Computed values

| Crystal | Symmetry | Case | Theory | Remark | Result |
|---|---|---|---|---|---|
| non-crystalline In-Ga oxide of metal composition In:Ga = 1:5 | - | O atom (bonded to 1 In and 2 Ga at 1.83 to 2.14 Å) (the lower in coupling of 2 such), no defects, quench #5 | r2SCAN | such values missed their lab check; a learned potential made the glass | quadrupole coupling C_Q of ¹⁷O 4.11 MHz; field-gradient asymmetry η 0.56 |
| Al2O3 on GaAs(001) with As termination | - | O atom (bonded to 3 Al at 1.75 to 1.85 Å; 3.1 Å from the defect's centre; 1.9 Å into the amorphous Al2O3 from the interface) at an As dangling bond (backed by two Ga and one As) (charge -1; 0.7 Å into the GaAs from the interface) in a stack | HSE06 ΔSCF | atoms' shifts narrowly missed their lab check; one small model of the interface | core-level O 1s binding-energy shift (relative to the same atom without the defect) -0.79 eV |
| Ta2Si | I4/mcm, #140 | isolated [001] wire in vacuum, 0.49 nm in diameter,, 6-atom Ta4Si2 repeat unit, axial transport at 300 K | PBEsol + non-self-consistent spin-orbit coupling on rescaled r2SCAN geometries | not checked against measurements; very sensitive to the Fermi level; run without spin, though it may be magnetic | ballistic conductance 1.09 G₀; ballistic conductance per cross-sectional area 0.449 ×10¹⁵ S/m²; ratio to the bulk's ballistic conductance per area 1.39; ratio to the bulk's conductivity (at the same constant relaxation time) 0.750 |
| gas-phase oxygen transfer Ru(cymene) + N2O → RuO(cymene) + N2 | - | cymene: p-cymene | PW6B95-D3(BJ)//ωB97X-D3(BJ) (ωB97X-V for some structures) | the same calculation in ωB97M-V missed its lab check on activation energies; a far lower saddle may exist | transition-state enthalpy at 298 K (relative to the separated reactants, triplet path, step 1 of 2) -21.7 kJ/mol |
| monoclinic HfO2 | P2_1/c, #14 | C_{O}-Zr_{Hf} pair, charge +3, spin 1/2, on the O site with 3 Hf at a mean 2.08 Å, about C1 symmetry, nucleus: Hf with 6 O at 2.06 to 2.19 Å and 1 C at 2.31 Å, 2.31 Å from the atom with the most spin | PBEsol on HSE06 geometries | - | net spin on the atom (in its Voronoi cell) 0.092 electrons |
| I* on Ir(111) in the presence of 2.5 adsorbed Me-amd per nm² | - | 1.61 nm² cell, Me-amd: N,N'-dimethylacetamidinate | rev-vdW-DF2 | - | net Bader charge on the adsorbate -0.11 e; work function change on adsorption -0.02 eV; highest harmonic wavenumber of the adsorbate 107 cm-1 |
| cubic diamond (C) | - | Pt_{C}, charge +1, spin 1/2, about C3v symmetry, nucleus: C with 4 C at 1.52 to 1.55 Å, 5.45 Å from the atom with the most spin, mean of 3 alike | PBEsol on HSE06 geometries | - | isotropic ¹³C hyperfine coupling a 11.2 MHz; axial ¹³C hyperfine coupling b (A∥ = a + 2b) 1.36 MHz; net spin on the atom (in its Voronoi cell) 0.010 electrons |
| reaction Mo(N(CH3)2)4* → Mo(CH3NCH2)(N(CH3)2)3* + H* on Si-terminated tetragonal MoSi2(112) precovered with 19.4 Mo per nm² | - | supercell area of 1.65 nm² | optB88-vdW//rev-vdW-DF2 | the same calculation in rev-vdW-DF2 missed its lab check on clean surfaces' barriers; the clean surface was searched harder than the layer; the clean surface's value is doubtful | energy of the transition state less that on the clean surface, both relative to the gas -2.84 eV |
| alpha-quartz SiO2 | P3221 | vacancy of Si next to interstitial H, net spin 1 μB at charge -2 and 0 μB at charge -3, in a metastable form at charge -2 | DD-r2SCAN | one charge is never the lowest (negative U); an unsure charge correction; such barriers missed their lab check, and real ones can be far lower | classical capture barrier from the configuration-coordinate curves (electron capture at charge -2) 1.57 eV; Marcus capture barrier (electron capture at charge -2) 1.51 eV |
| clean InN(10-10) surface | - | neutral Sc atom on In's site, 1.61 nm² supercell | rev-vdW-DF2//r2SCAN+rVV10 | r2SCAN+rVV10 missed its lab check | segregation energy from the sixth atomic layer to the top atomic layer (negative if favourable) 0.08 eV; segregation energy from the sixth atomic layer to the second atomic layer (negative if favourable) -0.15 eV; segregation energy from the sixth atomic layer to the third atomic layer (negative if favourable) 0.05 eV; segregation energy from the sixth atomic layer to the fourth atomic layer (negative if favourable) 0.02 eV |
| h-BN | - | C_{B}-Mg_{B} pair, at the measured lattice, charge +1, spin 1/2, about C1 symmetry, nucleus: B with 3 N at 1.42 to 1.44 Å, 1.42 Å from the atom with the most spin | HSE06 | in a test radical the isotropic part was over 25% off the all-electron value | principal ¹¹B hyperfine value (smallest in size) -8.65 MHz; principal ¹¹B hyperfine value (middle in size) -18.0 MHz; principal ¹¹B hyperfine value (largest in size) -21.0 MHz; core-polarization part of the isotropic ¹¹B hyperfine coupling 1.02 MHz |
| gas-phase conversion of Ti(CH3)Cl3 to Ti(SiCl3)(CH3)Cl2 via silylation by SiHCl3 with release of HCl | - | - | ωB97X-D3(BJ) | - | Ti-Si distance (new bond in the first product) 2.51 Å; Ti-Si Mayer bond order (new bond in the first product) 0.90; Hirshfeld charge on the Ti in the first product 0.40 e; H-Cl distance (new bond in the second product) 1.28 Å; H-Cl Mayer bond order (new bond in the second product) 0.99 |
| rutile (TiO2) | - | W_{Ti}, μ_tot(q = +1) = 1 μB, μ_tot(q = 0) = 2 μB | DD-r2SCAN | depends on the cell's size; from an extrapolated curve; such values missed their lab check | relaxation energy (charge 0, from the geometry of charge +1) 0.77 eV; Huang Rhys factor (charge 0, from the geometry of charge +1) 16 |
| reaction Rh(C2H4)2(acac)* → Rh(C2H4)2* + acac* on Rh(211) precovered with 7.9 O per nm² | - | 1.78 nm² cell, acac: acetylacetonate | rev-vdW-DF2 | the barrier may be too high, as the path starts above the reactants' lowest state; the saddle has no imaginary mode on a rigid slab; the layer rearranges into a higher form than its reference, and a lower one may exist; DFT didn't follow the whole path | Rh-O distance in the transition state (breaking bond) 2.39 Å; net Bader charge on the adsorbate in the transition state 0.40 e; zero-point correction to the forward barrier -0.08 eV |
| the transition state of the gas-phase protolysis MoO(OH)Cl3 + H2O → MoO(OH)2Cl2 + HCl | - | singlet path | ωB97X-D3(BJ) | - | magnitude of the imaginary frequency 612 cm-1; total Hirshfeld charge on the first reactant's atoms 0.01 e |
| wurtzite GaN | P63mc | As on N's site next to B on Ga's site, net spin 1 μB at charge +1 and 0 μB at charge 0 | r2SCAN | - | mass-weighted displacement ΔQ between the charge states (+1/0) 1.04 amu^½ Å; largest displacement of an atom between the charge states (+1/0) 0.12 Å |
| non-crystalline In-Zn oxide of metal composition In:Zn = 2:1 | - | In atom (bonded to 6 O; 3.45 Å from the defect) at an O vacancy holding two H (charge 0; as two H on metals; the missing O was bonded to 1 In and 2 Zn; nearest metals Zn at 2.0 Å, In at 2.1 Å, Zn at 2.3 Å, In at 3.4 Å and In at 3.4 Å) | LAK on r2SCAN geometries | such values missed their lab check, which had only other elements; a learned potential made the glass | quadrupole coupling C_Q of ¹¹⁵In -195 MHz |
| amorphous In-Ga-Zn oxide (In:Ga:Zn = 2:1:2) | - | O atom (bonded to 3 In; 3.33 Å from the defect) at an O vacancy (charge 0; the missing O was bonded to 2 In and 2 Ga; nearest metals In at 1.9 Å, Ga at 2.1 Å, Ga at 2.2 Å, In at 2.4 Å and Zn at 2.9 Å) | LAK on r2SCAN geometries | such values missed their lab check; a learned potential made the glass; it may ionize in a larger cell | quadrupole coupling C_Q of ¹⁷O 4.70 MHz |
| 3C-SiC | F-43m, #216 | Au_{Si}, 3C polytype, charge +2, spin 1/2, about C3v symmetry, nucleus: C with 3 Si at 1.88 to 1.91 Å and 1 Au at 2.09 Å, 3.45 Å from the atom with the most spin, mean of 3 alike | HSE06 | - | isotropic ¹³C hyperfine coupling a 3.07 MHz; axial ¹³C hyperfine coupling b (A∥ = a + 2b) 7.66 MHz; net spin on the atom (in its Voronoi cell) 0.063 electrons; net s spin on the atom (in its PAW sphere) 0.001 electrons; net p spin on the atom (in its PAW sphere) 0.032 electrons |
| exchange reaction RuCl4(g) + Si2H6(g) → RuHCl3(g) + SiH3SiH2Cl(g) | - | - | transition-state theory with Eckart tunneling on CCSD(T)//ωB97X-D3(BJ) (ωB97X-V for some structures) | not checked against measurements; a ground state's spin is unsure; a lower saddle may exist; its basis overbinds saddles with such heavy atoms, so the barrier is probably too low | log10 of the rate constant in cm³ molecule⁻¹ s⁻¹ (100 °C, high-pressure limit) -21.2; log10 of the rate constant in cm³ molecule⁻¹ s⁻¹ (200 °C, high-pressure limit) -19.7; log10 of the rate constant in cm³ molecule⁻¹ s⁻¹ (300 °C, high-pressure limit) -18.6; log10 of the rate constant in cm³ molecule⁻¹ s⁻¹ (400 °C, high-pressure limit) -17.9 |
| reaction RhCl3* → RhCl2* + Cl* on Si-terminated MnP-type RhSi(011) (axes b < a < c) precovered with 7.6 Cl per nm² | - | supercell area of 1.58 nm² | rev-vdW-DF2 | this method missed its lab check on clean surfaces' barriers; the layer rearranges into a higher form than its reference, and a lower one may exist; an adsorbed state may be short-lived | activation barrier from the adsorbed reactant 0.20 eV |
| Mg at the coincidence interface of Cu(111) with N-terminated wurtzite AlN(000-1) | - | one solute atom per 0.72 nm², matched at 13:9 surface cells, rotated by 13.9°, AlN strained by -2.2% and -2.2% | PBEsol | the same calculation in r2SCAN missed its lab check; an idealized interface, with no sites tried inside the AlN; the cell's two interfaces act on each other across the thin layer; the fracture surfaces are metastable; the conductor would break within itself first; includes a transfer of charge that parted faces wouldn't have | Rice-Wang change in the work of separation per solute atom (negative if embrittling) (solute on the AlN fracture surface) -2.57 eV |
| wurtzite AlN | P6_3mc, #186 | B_{Al}-V_{N} pair, charge +3, Cs symmetry, local vibrational mode: the highest of 2 | HSE06 at r2SCAN's lattice | - | harmonic wavenumber 1005 cm-1 |
| the aqueous cleavage of the Si-H bond of Si(SiH3)3-H (a cluster model of silicon) by F⁻ | - | 4 further explicit waters, etchant at 1 mol/L, associative path | r2SCAN-D4/SMD//B3LYP-D4 | this method missed its lab check; the change with temperature is unreliable | log10 of the Eyring rate per bond in s⁻¹ (80 °C, 1 mol/L of etchant) -5.2 |